Computed values

Calculations on a neutral missing Sn atom (VSn) in ordered Sn$_{0.2}$Si$_{0.8}$ (I$\bar{4}$m2, No. 119) (30-atom cell, Sn-rich) with r2SCAN yield an energy of formation of 2.64 eV.

Calculations on neutral interstitial H (H$_{\mathrm{i}}$) in Au$_{2}$CuSnTe$_{4}$ (I$\bar{4}$2m, No. 121) (32-atom cell, from the pure elements) with OFR2 (remark: doubtful: it includes the strain energy of another functional's geometry) yield an energy of formation of 0.56 eV.

With r2SCAN+SOC, we obtain for a neutral Cu vacancy (site 1 of 3) in Rh3Cu5 (R-3m) (32-atom cell, Cu-rich) (remark: doubtful: it includes the strain energy of another functional's geometry) an energy of formation of 1.69 eV.

Calculations on a neutral missing O atom (VO) (site 1 of 3) in a sheet of As$_{2}$O$_{3}$ (20-atom cell, O-rich) with MACE-MPA-0 (machine-learned potential) yield an energy of formation of 2.74 eV.